First-principles data

hybrid DFT (HSE06) predicts that intermetallic ScMo₅ in #12 (remark: without LO-TO splitting) has a maximum zone-center phonon frequency (no LO-TO splitting) of 300 cm-1.

DFT-PBEsol gives Mg₂CdZnO₄ (magnesium cadmium zinc oxide) in #47 (remark: without LO-TO splitting) a maximum zone-center phonon frequency (no LO-TO splitting) of 544 cm-1.